formula & space group & system & theory & remark & result \\
\hline
arsenopyrite-type RuSbTe & P21/c & N on Te's site, in the growth that favours it most & r2SCAN with HSE06 band edges & - & ΔE$_f$(q = +3) with the Fermi energy at the VBM 2.97 eV; ΔE$_f$(q = +1) with the Fermi energy at the VBM 3.73 eV; ΔE$_f$(q = -1) with the Fermi energy at the VBM 5.08 eV \\
beta-AgVO$_3$ (100) & Cm & terminated by a half layer of Ag over O, from the bulk band edges & DFT-HSE06 & - & IP 7.42 eV \\
CuGa$_{0.75}$Al$_{0.25}$S$_2$ & I-42d & substitutionally disordered alloy & DFT-HSE06 & - & theoretical E$_{gap}$ 2.34 eV \\
tetragonal KNaPrNbO$_5$ (101) & P4/nmm & terminated by Na over 2 O, from the bulk band edges & DFT-r2SCAN & 4f levels left out & electron affinity χ 0.66 eV \\